[harmonic transition-state theory on RPBE//rev-vdW-DF2] reaction Ni(CH2CHCH2)(Cp)* → Ni(CH2CHCH)(Cp)* + H* on Ni-terminated δ-Ni2Si(100) (axes b < a < c) precovered with 1.9 CH2CHCH2 per nm², simulation cell of 1.05 nm² in the surface plane (remark: the layer rearranges into a higher form than its reference, and a lower one may exist; an adsorbate's ring lies on the surface, and has nearly left its metal; may be too fast, as any rise to the separated fragments isn't counted; the reactant is unbound in this method, so this means little): log10 of the forward rate constant in s⁻¹ at 200 °C = 7.6, log10 of the forward rate constant in s⁻¹ at 300 °C = 8.6, log10 of the forward rate constant in s⁻¹ at 400 °C = 9.3
[HSE06-D3(BJ) on r²SCAN+rVV10 geometries] one F atom on free-standing graphene with a six-atom hole (one ring) whose 6 rim atoms each carry one F, at the transition state for passing through (remark: changing places with one of the sheet's atoms may be far easier; changing places with one of the sheet's atoms is probably far easier; the spin state depends on the k-mesh): net magnetic moment = 1 μB
[rev-vdW-DF2] reaction Ru(EtCp)(dmpd)* → Ru(cyclo[C(CH2CH3)CCHCHCH])(dmpd)* + H* on Ru(10-15) precovered with 11.8 H per nm², 1.69 nm² cell, dmpd: 2,4-dimethylpentadienyl (remark: the barrier may be far too high, as the path may not begin at the reactant's lowest pose): C-H bond length in the transition state (breaking bond) = 1.54 Å, transition-state imaginary-mode wavenumber with immobile slab atoms, sign dropped = 748 1/cm, q_Bader(ads) at the TS = -0.20 e, ZPVE correction to the forward barrier height = -0.24 eV
[DD-r²SCAN] ordered Hf0.5Zr0.5O2 (Pc, no. 7), Mg dopant on a Hf site complexed with the H interstitial (Mg_Hf–H_i), spin magnetic moments of 1 and 0 μB in charge states 0 and -1, respectively, metastable in charge state 0 (remark: one charge is never the lowest (negative U); such barriers missed their lab check, and real ones can be far lower): classical electron-capture energy barrier from the crossing of the configuration-coordinate curves, initial charge 0 = 1.92 eV
[ωB97M-V/C-PCM//B3LYP-D4] the aqueous reaction H2O2 + Ge(OH)(OGeH3)3 → Ge(OH)(OOH)(OGeH3)2 + GeH3(OH), undissociated molecules at 1 mol/L in pure water, no explicit solvent (remark: checked against only a few measurements): change in Gibbs energy on reaction at 25 °C = 18.5 kJ mol⁻¹
[collision-limit rate theory on ωB97M-V//ωB97X-D3(BJ)] gas-phase CuI + (CH3)2NNH2 ⟶ Cu(CH3N(CH3)NH) + HI (remark: this method missed its lab check on rates; no saddle was found, and the real rate may be far lower; the pair may be trapped as a complex): common logarithm of an upper bound on the high-pressure-limit reaction probability per collision at 100 °C = -23.6, common logarithm of an upper bound on the high-pressure-limit reaction probability per collision at 200 °C = -18.7, common logarithm of an upper bound on the high-pressure-limit reaction probability per collision at 300 °C = -15.5, common logarithm of an upper bound on the high-pressure-limit reaction probability per collision at 400 °C = -13.3
[B3LYP-D4/C-PCM] the third transition state in the aqueous cleavage of the Si-N bond of Si(NH2)2(OH)-NHSiH3 (a cluster model of silicon nitride) by H3PO4, no further explicit waters, etchant at 1 mol/L, associative path; at this point: H transfer: Si–N(leaving group) distance = 1.815 Å, modulus of the imaginary frequency ωi = 919 1/cm
[r²SCAN] c-diindium trioxide, Hf dopant on an In site complexed with a N dopant on an O site (Hf_In–N_O), global-minimum configuration found for each charge state (remark: the pair may not be bound; not checked against measurements): relaxation volume of the defect with charge +2, electron chemical potential at the VBM = 3.8 Å^3, relaxation volume (charge state +2, electron reservoir at the CBM) = 14.6 Å^3, lowest (most negative or least positive) strain derivative of the formation energy among defect orientations, (001) biaxial tension, charge state +2, Fermi level at the valence band maximum = -101 meV/%, biaxial strain coefficient of the defect formation energy ((001) plane, tensile positive), highest value over all orientations, charge state +2, Fermi energy at the valence-band edge = 40 meV/%, minimum ∂E_form/∂ε over orientations, uniaxial tension along [110] with lateral relaxation, charge state +2, Fermi level at Ev = -44 meV/%, formation energy change per unit tensile strain under [110] uniaxial stress, highest value over orientations, q = +2, EF at the valence band maximum = 37 meV/%